When a (010)-oriented surface of LiCrGe2O6 [C2/c, monoclinic] (8.5 Å film) is calculated with PBEsol+SOC (remark: doubtful: it includes the strain energy of another functional's geometry), the γ_surf is 1.75 J m-2.
We ran HSE06 on a (100)-oriented surface of Ti5Si [Cmmm, orthorhombic] (5.9 Å film) (remark: doubtful: it includes the strain energy of another functional's geometry) and found that its γ_surf is 1.84 J m-2.
We ran PBEsol on a (110)-oriented surface of BaScCuTe3 [P2_1/m, monoclinic] (7.6 Å film) and found that its γ_surf is 0.44 J m-2.
We ran PET-OMAD-S (machine-learned potential) on the (11-20) surface of BaPd2Au [R-3m] (6.9 Å film) and found that its γ_surf is 0.95 J m-2.